Calculated properties

Compound; Symmetry; System; Theory; Remark; Result
monoclinic HfO2; P21/c; interstitial Rh, net spin 0 μB at charge +3 and 1 μB at charge +2; HISS; "a lower electronic state was found; an unsure charge correction; such barriers missed their lab check, and real ones can be far lower"; Marcus capture barrier (electron capture at charge +3) 0.85 eV
dissociation step *CCHCHCCHC → *CCHCHC + *CHC on the (111) facet of Rh; -; -; rev-vdW-DF2; this method missed its lab check; activation barrier from the adsorbed reactant 1.46 eV
a-InGaZnO4; -; "Zn atom (neighbours O at 1.93, 2.06, 2.11 and 2.44 Å; H at 1.71 Å; nearest metal Zn at 2.72 Å; 1.71 Å from the defect) at an O vacancy holding two H (charge 0; as two H on metals; the missing O was bonded to 2 In, 1 Ga and 1 Zn; nearest metals Ga at 2.1 Å, In at 2.2 Å, Zn at 2.3 Å, In at 2.5 Å and Zn at 3.2 Å)"; LAK ΔSCF on r2SCAN geometries; "not checked against measurements; a learned potential made the glass"; core-level Zn 2p binding-energy shift (relative to its element's mean in the defect-free film) -0.43 eV
Al2La; Fd-3m; off-stoichiometric, +0.2 at.% Al; PBEsol + dilute-defect thermodynamics; "the same calculation in r2SCAN missed its lab check on diffusion in compounds; a lower path may exist"; effective activation energy at 300 °C of diffusion by the La interstitial, formation plus migration 6.58 eV
H ingress at the Si-terminated (111) face of CoSi2; -; 2.0 × 10¹⁴ H atoms/cm², migration from the most favorable site no deeper than 2.58 Å to the most favorable one 2.58–5.16 Å deep; RPBE on rescaled rev-vdW-DF2 geometries; "not checked against measurements; the thin clean slab is slightly more stable with its upper planes slid"; overall barrier (without zero-point energy) 0.30 eV
formation of Mo(NH2)(HF)F* from Mo(NH3)F2* on the Mo/N-terminated (001) surface of β-Mo2N; -; -; rev-vdW-DF2; this method missed its lab check; activation barrier from the adsorbed reactant 1.03 eV
L12 ZrRh3; -; monocrystalline, zero surface specularity, mean over crystallographic orientations; r2SCAN + a Boltzmann size-effect model; "not checked against measurements; its bulk resistivity comes from a calculation that missed its lab check"; "thin-film resistivity at 295 K (5 nm thick) 19.5 μΩ cm; thin-film resistivity at 295 K (10 nm thick) 15.6 μΩ cm; thin-film resistivity at 295 K (20 nm thick) 13.6 μΩ cm; thin-film resistivity at 295 K (50 nm thick) 12.4 μΩ cm"
Mo self-adatom at a close-packed step on Mo(110), W impurities filling alternate edge positions; -; -; r2SCAN+rVV10; "this method missed its lab check on metal adatoms; the slab's magnetism may be an artefact; the added element's arrangement is assumed"; adsorption energy at the step's foot, from the free atom (negative if bound) -5.519 eV
CoH on Al/Co-terminated CoAl(110); -; -; rev-vdW-DF2; -; "shortest bond from adsorbate Co to surface Co 2.20 Å; shortest bond from adsorbate Co to surface Al 2.50 Å; shortest bond from adsorbate H to surface Co 1.57 Å; Co-H bond length within the adsorbate 1.82 Å"
extra In atom in porous OSG (SiCOH) with CH3:Si = 2:3; -; mean of per-cell minimum-energy sites; r²SCAN; "not checked against measurements; the glass is a bond-switching model; inside a band"; transition level above valence band (+2/+1) -0.57 eV
In-Ga-Zn oxide (amorphous, 1:3:6 metal atomic ratio); -; Zn atom (bonded to 5 O at 1.93 to 2.39 Å), pristine, quenched model 1; r2SCAN with semicore states; "such values missed their lab check; a learned potential made the glass"; quadrupole coupling C_Q of ⁶⁷Zn 22.1 MHz
dissociation of adsorbed NiI into adsorbed Ni and adsorbed I on Al/Ni-terminated NiAl(110); -; -; optB88-vdW//rev-vdW-DF2; the same calculation in rev-vdW-DF2 missed its lab check; activation barrier from the adsorbed reactant 0.43 eV
gaseous AlH(NiPr2); -; name: (diisopropylamido)hydridoaluminium; ωB97M-V//ωB97X-D3(BJ); -; "Al 3p share of the extra electron's orbital in the relaxed anion 49 %; Al 3s share of the extra electron's orbital in the relaxed anion 33 %; H 1s share of the extra electron's orbital in the relaxed anion 11 %; root-mean-square radius of the extra electron's orbital in the relaxed anion 2.0 Å"
gas-phase dissociative ionization e⁻ + HfCl2(NMe2) → HfCl(NMe2) + Cl⁺ + 2 e⁻; -; -; PBE0-D3(BJ)//ωB97X-D3(BJ); "not checked against measurements; the spin-orbit correction may lower a closed shell slightly too much"; thermochemical threshold energy at 0 K 18.33 eV
unsaturated bond on a Ge atom bonded to three O atoms, close to the interface of GeO2 on Ge(001); -; 3.7 Å into the amorphous GeO2 from interface 2, total charge 0, reaction: Ge-H + H2O → Ge-OH + H2; HSE06 + transition-state theory with a kT/h prefactor; "one path at one site in one model; the products have a lower arrangement; not checked against measurements"; "log10 of the zero-point-corrected reverse rate per second (at 125 °C) -7.9; log10 of the zero-point-corrected reverse rate per second (at 400 °C) 0.8"
solid Ga(PMe3)H3; -; molecular crystal, sp. gr. P21/m, Z(primitive) = 2; rev-vdW-DF2; -; "mean Ga-P bond length 2.408 Å; shortest intermolecular H-H contact 2.42 Å; shortest intermolecular C-H contact 3.12 Å; shortest intermolecular C-C contact 3.80 Å; shortest intermolecular Ga-C contact 3.99 Å"
gaseous Ti(NH2)(NMe2)2; -; name: amidobis(dimethylamido)titanium; PBE0-D3(BJ)//ωB97X-D3(BJ); "not checked against measurements; a ground state's spin is unsure; the ion is at best metastable"; "adiabatic electron affinity 0.01 eV; anion vertical detachment energy 0.48 eV"
gas-phase ion-pair formation e⁻ + ZnEt(OSiMe3) → Zn(OSiMe3)⁻ + C2H5⁺ + e⁻; -; -; B2GP-PLYP-D3(BJ)//ωB97X-D3(BJ); not checked against measurements; thermochemical threshold energy at 0 K 9.14 eV
Si dangling bond (backed by two O and one Si) with added O near the interface of SiO2 on Si(110); -; 1.4 Å from interface 1 on the amorphous SiO2 side; r²SCAN; "one site in one model; the site was built around H, so may be tight; a lower structure may be missing; the passivant also bonds to other atoms; not checked against measurements"; "binding energy (positive if bound) relative to a free O atom (charge -1 before and after) 8.61 eV; binding energy (positive if bound) relative to a free O atom (Fermi level at the VBM of Si) 7.07 eV; binding energy (positive if bound) relative to a free O atom (Fermi level at mid-gap of Si) 7.74 eV; binding energy (positive if bound) relative to a free O atom (Fermi level at the CBM of Si) 8.12 eV"
silicon nitride; P63/m; isostructural with β-Si3N4, under isotropic in-plane tensile strain parallel to (10-10), unconstrained in the perpendicular direction; HSE06 on r2SCAN geometries; not checked against measurements; ideal biaxial strength (estimated at r2SCAN's peak strain) 44.4 GPa
wurtzite ZnO with Mg on 16.7% of the cation sites; -; (0001) film at +2% biaxial strain, one quasi-random Zn40Mg8O48 cell; r2SCAN+rVV10; not checked against measurements; longitudinal sound speed along c at open circuit 6.22 km/s
transition state for gas-phase oxidative addition of SiH4 to Ru(CH2CHCHCH2)(CO)2 to give RuH(CH2CHCHCH2)(SiH3)(CO)2; -; step 2 of 2 on the singlet surface; ωB97X-D3(BJ); -; "Si-H distance (bond that the reaction breaks) 1.60 Å; Si-H Mayer bond order (bond that the reaction breaks) 0.59; Ru-Si distance (bond that the reaction forms) 2.60 Å; Ru-Si Mayer bond order (bond that the reaction forms) 0.44; Ru-H distance (bond that the reaction forms) 1.70 Å; Ru-H Mayer bond order (bond that the reaction forms) 0.36"
In-Ga-Zn oxide (amorphous, 1:4:1 metal atomic ratio); -; "Ga atom (with a share of the trapped electrons; neighbours O at 1.94, 2.01, 2.06 and 2.10 Å; nearest metal Ga at 2.44 Å; 1.48 Å from the defect) at an O vacancy holding one H (charge -1; as H on metal; the missing O was bonded to 3 Ga; nearest metals Ga at 1.5 Å, Ga at 1.6 Å, Ga at 2.1 Å, Ga at 2.7 Å and Ga at 3.4 Å)"; r²SCAN; "such values missed their lab check; a learned potential made the glass; metals trap two of the electrons, and in HSE06 such forms are almost never as stable as charge +1"; "quadrupole coupling C_Q of ⁷¹Ga -15.4 MHz; field-gradient asymmetry η 0.08"
SiOCH model surface of methylated a-SiO2 (2.8 Si-CH3/nm², 1.4 OH/nm²); -; "(1,3-cyclohexadiene)(p-cymene)ruthenium adsorbed on a full inhibitor layer of bis(dimethylamino)dimethylsilane (bound by SiMe2(NMe2)2 + H* → SiC4H12N* + C2H7N; 0.7 per nm²), 1.45 nm² supercell, gas pressure 10 Pa"; transition-state theory on optB88-vdW//r2SCAN+rVV10; "not checked against measurements; one patch of a glass that a learned potential made; the slab may have a lower form; with estimated vibrations"; log10 of the equilibrium fractional coverage by the intact molecule, ignoring reactions (250 °C) -5.0